Computed values

TaPbSe2 (#187), (11-20) facet, film thickness 7.0 Å by GGA-PBE (remark: doubtful) → N(E) within ~0.2 eV of EF 0.393 states/eV per atom
L12 Fe3Ga, (1 1 1) facet, film thickness 6.2 Å by GGA-PBEsol → N(E) within ~0.2 eV of EF 1.173 states/eV per atom, spin polarization P close to the Fermi level -48.80 %, maximum local spin moment 2.387 μB
alpha-Sr2CrO4 (#139), (0 0 1) facet, film thickness 18.8 Å by r²SCAN → N(E) within ~0.2 eV of EF 0.415 states/eV per atom, spin polarization P close to the Fermi level 100 %, maximum local spin moment 1.662 μB
Ru3RhCo2Al6 (#10), (1 0 0) facet, film thickness 12.4 Å by r²SCAN → N(E) within ~0.2 eV of EF 0.604 states/eV per atom
Mg3Sc (#221), (1 1 1) facet, film thickness 5.2 Å by GGA-PBE → N(E) within ~0.2 eV of EF 1.370 states/eV per atom
Mn3Ir, (0001)-oriented slab, thickness ~8 Å, Al replacing the outermost Mn atoms by GGA-PBEsol → N(E) within ~0.2 eV of EF 0.960 states/eV per atom
Al3Ni (#221) by GGA-PBE → N(E) within ~0.2 eV of EF 0.485 states/eV per atom, average band velocity magnitude at EF 6.989 10⁵ m/s
Cd (#139) by r2SCAN+rVV10 → N(E) within ~0.2 eV of EF 0.297 states/eV per atom, average band velocity magnitude at EF 14.65 10⁵ m/s
LaCoSi (P4/nmm), (100) surface, 6.0 Å film by GGA-PBEsol → N(E) within ~0.2 eV of EF 0.884 states/eV per atom
W3Ge2Si4 (#42), (0 1 0) facet, film thickness 6.9 Å by GGA-PBE → N(E) within ~0.2 eV of EF 0.710 states/eV per atom
Ir4ZnAlB4 (C2/m), (110) surface, 5.7 Å film by GGA-PBE → N(E) within ~0.2 eV of EF 0.571 states/eV per atom
SrCuZnGe2 (#119) by GGA-PBEsol → N(E) within ~0.2 eV of EF 0.233 states/eV per atom
Hf2ZrTa3N6 (#189), (10-10) facet, film thickness 4.6 Å by GGA-PBE → N(E) within ~0.2 eV of EF 0.729 states/eV per atom
Sc3CoC4 (Immm), (010) surface, 8.6 Å film by GGA-PBE → N(E) within ~0.2 eV of EF 0.709 states/eV per atom
FeBC (P63mc) by DFT-LDA → N(E) within ~0.2 eV of EF 0.598 states/eV per atom, spin polarization P close to the Fermi level -21.33 %, maximum local spin moment 2.221 μB
Nb2TaCN2 (#107) by r²SCAN → N(E) within ~0.2 eV of EF 0.392 states/eV per atom
C49 TiSi2 (Cmcm), (001) surface, 7.2 Å film by GGA-PBEsol (remark: doubtful) → N(E) within ~0.2 eV of EF 0.460 states/eV per atom
rock-salt HfN (#225), (0 0 1) facet, film thickness 9.1 Å by rev-vdW-DF2 → N(E) within ~0.2 eV of EF 0.494 states/eV per atom
PbSi2Ge3 (#119) by DFT-LDA (remark: doubtful) → N(E) within ~0.2 eV of EF 0.087 states/eV per atom
Ta2O5, (010)-oriented slab, thickness ~13 Å, S replacing the outermost O atoms by DFT-LDA (remark: doubtful) → N(E) within ~0.2 eV of EF 0.292 states/eV per atom
TiSSe (#186), nanosheet, thickness 1 layer by optB88-vdW → N(E) within ~0.2 eV of EF 0.201 states/eV per atom
HfPd2, (110)-oriented slab, approximately 10 Å thick by GGA-PBE → N(E) within ~0.2 eV of EF 0.548 states/eV per atom
CdO, (001)-oriented slab, thickness ~12 Å, Cu replacing the outermost Cd atoms by revPBE → N(E) within ~0.2 eV of EF 0.702 states/eV per atom
LaIn3 (#221) by GGA-PBEsol → N(E) within ~0.2 eV of EF 0.566 states/eV per atom, average band velocity magnitude at EF 4.615 10⁵ m/s
fluorite-type Al2Cu (Fm-3m), (111) surface, 6.6 Å film by DFT-LDA → N(E) within ~0.2 eV of EF 0.541 states/eV per atom
beta-MoGe2, (0 0 1) facet, film thickness 8.2 Å by GGA-PBE → N(E) within ~0.2 eV of EF 0.690 states/eV per atom
RuNiAl4 (#166), (11-20) facet, film thickness 6.1 Å by GGA-PBEsol → N(E) within ~0.2 eV of EF 0.524 states/eV per atom
Ni2In3 (#164), (0001) facet, film thickness 10.6 Å by DFT-LDA → N(E) within ~0.2 eV of EF 0.479 states/eV per atom
B2 CoFe (#221), (1 1 0) facet, film thickness 7.9 Å by GGA-PBEsol → N(E) within ~0.2 eV of EF 0.676 states/eV per atom, spin polarization P close to the Fermi level -56.54 %, maximum local spin moment 2.843 μB
Y2C2IBr (#8), nanosheet, 2-layer slab by PBE+D3(BJ) → N(E) within ~0.2 eV of EF 0.295 states/eV per atom
Nb2C (#164), (11-20) facet, film thickness 4.7 Å by GGA-PBE → N(E) within ~0.2 eV of EF 0.856 states/eV per atom
Au3Bi (Pmmn), (100) surface, 9.3 Å film by GGA-PBEsol → N(E) within ~0.2 eV of EF 0.379 states/eV per atom